Simulation summary

Fm-3m Cu(111) on C2/m BiSe2(100); r²SCAN+rVV10; shortest nearest-neighbour distance across the interface: 2.40 Å; interface dipole: -0.106 eV
HfRu (100) on a Ga2Te5 (101) substrate, fit 2; r²SCAN+rVV10; shortest nearest-neighbour distance across the interface: 2.83 Å; interface dipole: -0.780 eV
TiAl (101) on a Si2N2O (100) substrate; r²SCAN+rVV10; shortest nearest-neighbour distance across the interface: 1.87 Å
Mo5Si3 (110) on a PrCuS2 (001) substrate; r²SCAN+rVV10; shortest nearest-neighbour distance across the interface: 2.21 Å; interface dipole: 0.0679 eV
Al (100) on a cubic SrZrO3 (100) substrate; r²SCAN+rVV10; shortest nearest-neighbour distance across the interface: 1.82 Å; interface dipole: 3.88 eV
Fm-3m Ag(100) on Pm-3m CsAu(110), fit 2; r²SCAN+rVV10; shortest nearest-neighbour distance across the interface: 2.83 Å; interface dipole: 2.01 eV
Sb2Te (0001) on a Ca2SnO4 (010) substrate; r²SCAN+rVV10; shortest nearest-neighbour distance across the interface: 2.13 Å; interface dipole: 1.77 eV
β-W (100) on a SrTe (100) substrate; r²SCAN+rVV10; shortest nearest-neighbour distance across the interface: 2.88 Å; interface dipole: 1.91 eV
I4/mmm TiH2(101) on I41/amd GdVO4(110); r²SCAN+rVV10; shortest nearest-neighbour distance across the interface: 1.92 Å; interface dipole: -0.463 eV
CoPt (100) on an AlAs (110) substrate, fit 2; r²SCAN+rVV10; shortest nearest-neighbour distance across the interface: 2.39 Å; interface dipole: 0.0659 eV
Th (111) on a ThTe (111) substrate, fit 4; r²SCAN+rVV10; shortest nearest-neighbour distance across the interface: 3.27 Å; ΔΦ (Th relative to ThTe): 0.796 eV
V3Sb (100) on a K2PtS2 (001) substrate; r²SCAN+rVV10; shortest nearest-neighbour distance across the interface: 2.62 Å; interface dipole: 2.82 eV